{"formula": "trigonal SrRu2O6", "sg": "P-31m", "case": "(10-11) face, t_film = 10.2 Å", "xc": "r²SCAN", "mean distance to the nearest neighbour [Å]": 1.915, "distance between the film's outermost nuclei [Å]": 9.663, "shortest distance between two atoms [Å]": 1.714}
{"formula": "hexagonal Hf2NiAsP", "sg": "P63/mmc", "case": "(10-10) face, t_film = 6.5 Å", "xc": "r²SCAN", "mean distance to the nearest neighbour [Å]": 2.404, "distance between the film's outermost nuclei [Å]": 5.021, "shortest distance between two atoms [Å]": 2.062}
{"formula": "tetragonal MgRh5Zn4", "sg": "P4/mmm", "case": "(110) face, t_film = 6.4 Å", "xc": "r²SCAN", "mean distance to the nearest neighbour [Å]": 2.556, "distance between the film's outermost nuclei [Å]": 4.547, "shortest distance between two atoms [Å]": 2.486}
{"formula": "RhCo", "sg": "C2/m", "case": "(001) surface, 4.3 Å film", "xc": "PBEsol", "mean distance to the nearest neighbour [Å]": 2.478, "distance between the film's outermost nuclei [Å]": 2.963, "shortest distance between two atoms [Å]": 2.478}
{"formula": "BaAg2GaGe", "case": "(100) film, about 9 Å thick (on the ordered crystal's own axes), with Zn for the outermost Ag", "xc": "PBEsol", "mean distance to the nearest neighbour [Å]": 2.727, "height between the outermost atoms [Å]": 6.848, "distance from a replaced site to the nearest atom of the rest of the film [Å]": 2.488}
{"formula": "monoclinic Pb3Sn2S2Te3", "sg": "Cm", "case": "(010) face, t_film = 6.5 Å", "xc": "PBEsol", "mean distance to the nearest neighbour [Å]": 2.770, "distance between the film's outermost nuclei [Å]": 4.510, "shortest distance between two atoms [Å]": 2.434}
{"formula": "monoclinic Sc2Sb2Se3Te3", "sg": "Cm", "case": "nanosheet, 1-layer", "xc": "r2SCAN+D3(BJ)", "mean distance to the nearest neighbour [Å]": 2.818, "height between the outermost atoms [Å]": 6.982, "lattice constant a [Å]": 4.069, "lattice constant b [Å]": 7.041}
{"formula": "tetragonal Ca3Ag2", "sg": "P4/mbm", "case": "(101) face, t_film = 11.4 Å", "xc": "r²SCAN", "mean distance to the nearest neighbour [Å]": 3.000, "distance between the film's outermost nuclei [Å]": 10.57, "shortest distance between two atoms [Å]": 2.808}
{"formula": "MgY2Se3", "case": "(001) surface slab, approximately 9 Å thick, indexed in the ordered unit cell, with Dy on the outermost Y sites", "xc": "PBEsol", "mean distance to the nearest neighbour [Å]": 2.785, "height between the outermost atoms [Å]": 5.859}
{"formula": "Ca2NiWO6", "sg": "P21/c", "case": "(010) surface, 8.3 Å film", "xc": "HSE06", "mean distance to the nearest neighbour [Å]": 1.943, "distance between the film's outermost nuclei [Å]": 7.600, "shortest distance between two atoms [Å]": 1.791}
{"formula": "tetragonal LaCoIrGe2", "sg": "I-4m2", "case": "(100) face, t_film = 6.1 Å", "xc": "r²SCAN", "mean distance to the nearest neighbour [Å]": 2.469, "distance between the film's outermost nuclei [Å]": 4.468, "shortest distance between two atoms [Å]": 2.282}
{"formula": "RuAl12", "sg": "Im-3", "case": "(001) surface, 7.5 Å film", "xc": "r²SCAN", "mean distance to the nearest neighbour [Å]": 2.637, "distance between the film's outermost nuclei [Å]": 6.241, "shortest distance between two atoms [Å]": 2.562}
{"formula": "tetragonal SrGa6", "sg": "P4/nbm", "case": "(101) face, t_film = 7.2 Å", "xc": "PBEsol", "mean distance to the nearest neighbour [Å]": 2.719, "distance between the film's outermost nuclei [Å]": 6.844, "shortest distance between two atoms [Å]": 2.588}
{"formula": "tetragonal VFeGa", "sg": "I4mm", "case": "(110) face, t_film = 14.1 Å", "xc": "r²SCAN", "mean distance to the nearest neighbour [Å]": 2.376, "distance between the film's outermost nuclei [Å]": 12.65, "shortest distance between two atoms [Å]": 2.262}
{"formula": "orthorhombic Ba3Ge4", "sg": "Immm", "case": "(100) face, t_film = 6.4 Å", "xc": "r²SCAN", "mean distance to the nearest neighbour [Å]": 2.903, "distance between the film's outermost nuclei [Å]": 4.813, "shortest distance between two atoms [Å]": 2.449}
{"formula": "orthorhombic FrPbBi", "sg": "Imm2", "case": "(010) face, t_film = 7.2 Å", "xc": "HSE06", "mean distance to the nearest neighbour [Å]": 3.408, "distance between the film's outermost nuclei [Å]": 6.189, "shortest distance between two atoms [Å]": 3.023}